Simulation summary

| compound | space group | case | method | remark | result |
|---|---|---|---|---|---|
| cubic aluminum antimonide | F4̄3m | 90° Shockley partial, Burgers vector 1/6⟨112⟩, line along ⟨110⟩, glide plane (111), core structure: glide set, with the single-period reconstruction, dipole array with cores 21 Å apart | dielectric-dependent r2SCAN hybrid on r2SCAN geometries | the same calculation in r2SCAN missed its lab check; the cell has little or no gap, so it may not be converged; an electronic state is unsure | core energy relative to the lowest-energy core structure in r2SCAN, average of the Al and Sb cores 0.039 eV/Å |
| a-Ga-Zn-O (cation ratio Ga:Zn = 1:2) | - | O atom (bonded to 1 Ga and 3 Zn; to 1 Ga and 2 Zn without the defect; 3.17 Å from the defect) at an O vacancy holding one H (charge -1; as H on metal; the missing O was bonded to 2 Ga and 2 Zn; nearest metals Ga at 1.8 Å, Zn at 2.6 Å, Zn at 2.8 Å, Zn at 3.3 Å and Zn at 3.4 Å) | r²SCAN | not checked against measurements; a learned potential made the glass; metals trap two of the electrons, and in HSE06 such forms are almost never as stable as charge +1; includes a lasting rearrangement of the glass; without the cell's charged background, about 0.2 eV higher per unit of positive charge; with the core hole its sign may differ | initial-state oxygen 1s core-electron binding energy minus its mean value in the film without defects 0.11 eV; O 1s binding energy shift in the initial-state approximation, relative to the same atom without the defect 0.29 eV |
| amorphous InGaZnO4 of low density (5.24 g/cm³) | - | In atom (with a share of the trapped electrons; neighbours O at 2.15, 2.16, 2.21, 2.34 and 2.50 Å; nearest metal In at 3.04 Å; 3.4 Å from the defect) at an O vacancy holding one H (charge -1; as H on metal; the missing O was bonded to 1 In, 1 Ga and 1 Zn; nearest metals Ga at 1.8 Å, Zn at 2.1 Å, In at 2.3 Å, Zn at 2.9 Å and Zn at 3.2 Å) | r²SCAN | not checked against measurements; a learned potential made the glass; it may ionize in a larger cell; metals trap two of the electrons, and in HSE06 such forms are almost never as stable as charge +1; without the cell's charged background, about 0.2 eV higher per unit of positive charge; with the core hole its sign may differ | initial-state indium 1s core-electron binding energy minus its mean value in the film without defects 0.17 eV; In 1s binding energy shift in the initial-state approximation, relative to the same atom without the defect -0.03 eV |
| amorphous Si3N4 with 4.3 F and 4.3 NH per nm² | - | - | HSE06//r2SCAN+rVV10 | one small patch, and a learned potential made the glass; the surface is metastable, as it has a lower form; a thin slab's edges, which may be those of its other face | energy of the top of the valence band relative to the vacuum level -6.89 eV; conduction band minimum relative to the vacuum level -1.94 eV |
| bare Al(111) | - | surface Al atom (bonded to 9 Al, and to O of the adsorbate; 0.1 Å above the adsorbate-free surface's top heavy atom; one of 3 alike) beside reacted O3 (split into 3 × O (on Al)), coverage 0.91 per nm² | r2SCAN+rVV10 | other products may be lower | minimum bond distance r_min(Al–Al) 2.77 Å; longest Al-Al bond distance 2.88 Å; bond length between surface Al and adsorbate O 1.83 Å |
| rocksalt MgO with 1 Mg replaced by Be in a supercell of 16 formula units | - | (001) film clamped to the lattice of NbN, space group Cm, pseudocubic axes a ≤ b | r2SCAN+rVV10 | this method missed its lab check; r2SCAN+rVV10 missed a lab check of how strain shifts anatase's soft mode | frequency of the soft mode polarized along a 220 cm⁻¹; b-axis soft-mode frequency 220 cm⁻¹; wavenumber of the soft transverse optical phonon polarised along c 494 cm⁻¹; a-axis soft-mode contribution normalized to the a-axis ionic dielectric constant 0.17; fractional soft-mode contribution to ε_ion along b 0.17; relative weight of the soft mode in the phonon part of the permittivity (E ∥ c) 0.11 |
| isolated Ir adatom on one pseudomorphic Ir layer grown on Cu(111) | - | - | r2SCAN+rVV10 | this method missed its lab check on metal adatoms; the adatom is partly embedded, or the surface buckles under it; the added element's arrangement is assumed | adatom binding energy relative to the free atom (negative = bound) -5.837 eV |
| gas-phase dissociative electron attachment e⁻ + HfPh(OMe)3 → Hf(OMe)3⁻ + Ph | - | - | B2GP-PLYP-D3(BJ)//ωB97X-D3(BJ) | not checked against measurements | 0 K thermochemical threshold energy 3.59 eV |